DD-RSH-CAM run on zinc-blende ZnS (F-43m), W on Zn's site finished: shortest W–S bond length, q = 0 = 2.38 Å, distance of the W atom from the lattice site, charge 0 = 0.12 Å, shortest W–S bond length, q = -1 = 2.39 Å, distance of the W atom from the lattice site, charge -1 = 0.39 Å